Calculated properties

Ge$_2$Si$_5$(001) in #12, hydrogen-terminated film, 17.6 Å thick; LAK (remark: doubtful: it includes the strain energy of another functional's geometry); surface energy relative to the bulk and H2 molecules 0.062 J/m²